| Formula | Symmetry | System | Theory | Energy relative to the unstrained cell [meV/atom] | Mean in-plane stress, positive in tension [GPa] |
|---|---|---|---|---|---|
| Mg3Zn5S7Se | P3m1 | +2% biaxial strain in the (11-20) plane | PBEsol | 5.645 | 2.282 |